{"compound": "Mg14NiMnO16", "space_group": "P4/mmm", "system": "at 300 K", "method": "r2SCAN+U", "κL [W/(m·K)]": 27, "kL (no isotope scattering) [W/(m·K)]": 29, "lattice thermal conductivity including grain-boundary scattering (100 nm grains) [W/(m·K)]": 12, "lattice thermal diffusivity (D_lat) [mm²/s]": 8.3, "constant-volume volumetric heat capacity ρc_v [MJ/(m³ K)]": 3.31, "specific-heat-weighted anharmonic phonon linewidth in percent of frequency": 0.87}
{"compound": "La2AgP2O", "space_group": "C2/m", "system": "mobile holes (h⁺)", "method": "HSE06 + spin-orbit coupling", "(PF/τ)_max (300 K) [×10¹⁰ W/(m K² s)]": 6.2, "(PF/τ)_max (600 K) [×10¹⁰ W/(m K² s)]": 15, "(PF/τ)_max (900 K) [×10¹⁰ W/(m K² s)]": 23}
{"compound": "rock-salt yttrium arsenide", "method": "DFT-r2SCAN", "pressure derivative of the highest mode frequency [cm-1/GPa]": 4.7, "Grüneisen parameter γi of the highest-wavenumber mode": 2.18, "lowest Grüneisen parameter among modes from 50 cm-1 upward": 2.18, "bulk modulus B [GPa]": 81}
{"compound": "BiMgIO6", "space_group": "P312", "method": "DFT-r2SCAN", "phonon free energy Fph(50 K) [meV atom⁻¹]": 69, "phonon free energy Fph(100 K) [meV atom⁻¹]": 67, "phonon free energy Fph(200 K) [meV atom⁻¹]": 58, "phonon free energy Fph(298 K) [meV atom⁻¹]": 41, "phonon free energy Fph(600 K) [meV atom⁻¹]": -45, "phonon free energy Fph(1000 K) [meV atom⁻¹]": -213}
{"compound": "β-Ta3Ge", "system": "at 300 kelvin", "method": "DFT-r2SCAN", "remark": "metallic, and in good metals electrons carry most of the heat; the lattice part leaves out scattering by electrons, so may be too high", "a-axis κph within one 100 nm crystallite [W/(m·K)]": 3.6, "lattice contribution to the thermal conductivity along b within one grain of size 100 nm [W/(m·K)]": 3.6, "c-axis κph within one 100 nm crystallite [W/(m·K)]": 4.9}
{"compound": "RuP3", "space_group": "P-1", "system": "at 300 kelvin", "method": "DFT-r2SCAN", "frequency below which phonons contribute 50% of κL in 100 nm grains [cm^-1]": 128, "frequency below which phonons contribute 90% of κL in 100 nm grains [cm^-1]": 237}
{"compound": "cesium hypophosphite", "space_group": "Pnma", "method": "DFT-r2SCAN", "rms displacement of Cs along the a axis at 298 K [Å]": 0.215, "root mean square displacement (RMSD) of Cs along the crystallographic b axis at 298 K [Å]": 0.195, "rms vibrational amplitude of cesium in the c direction at 298 K [Å]": 0.219, "rms displacement of H along the a axis at 298 K [Å]": 0.378, "root mean square displacement (RMSD) of H along the crystallographic b axis at 298 K [Å]": 0.349, "rms vibrational amplitude of hydrogen in the c direction at 298 K [Å]": 0.328}
{"compound": "BN", "space_group": "P-6m2", "system": "at 600 K", "method": "r2SCAN+rVV10", "frequency below which phonons contribute 50% of κL in 100 nm grains [cm^-1]": 587, "frequency below which phonons contribute 90% of κL in 100 nm grains [cm^-1]": 868}